DFT results

| Compound | Space group | System | Functional | Calculated band gap E_g [eV] |
|---|---|---|---|---|
| ordered Ba0.25Sr0.75O2 | Pmm2 | +1.12% [001]/[100] shear strain | DD-r²SCANH | 6.04 |